Computed values

Task: estimate the HSE06+D3 result for AlPGeS (P3m1, No. 156) (in the unit cell of AlPSiS).
Answer: calculated bandgap energy 1.70 eV

Q: What does PBEsol+DMFT give for intermetallic AlCoAg14 (Cmmm, No. 65)?
A: The calculated bandgap energy is 0.00 eV.

Task: estimate the DFT-PBEsol result for Ga4AgCuAs2Te4 (C222, No. 21) (4 GPa) (remark: doubtful: the gap is so narrow that the bands may be crossed or inverted).
Answer: calculated bandgap energy 0.12 eV

Q: What does hybrid DFT (HSE06) give for the magnesium lead tin sulfide MgPb3Sn2S6 (P3m1, No. 156) (ε_biax = -1% in the (0001) plane) (remark: doubtful: the gap is so narrow that the bands may be crossed or inverted)?
A: The calculated bandgap energy is 0.13 eV.

Q: What does AM05 give for intermetallic Sr2Ni3ZnGa4 (P-4m2, No. 115)?
A: The calculated bandgap energy is 0.00 eV.

Task: estimate the rev-vdW-DF2 result for Ta2SiSeTe (P3m1, No. 156).
Answer: calculated bandgap energy 0.00 eV

Task: estimate the TM result for fluorite-type purple plague (+1% uniaxial strain parallel to [110]).
Answer: calculated bandgap energy 0.00 eV
As measured, unstrained AuAl2 (Fm-3m) has a band gap of 0 eV (a metal, no gap).

Task: estimate the PBE0 result for Cu2MgSiTe4 (I-42m, No. 121).
Answer: calculated bandgap energy 2.27 eV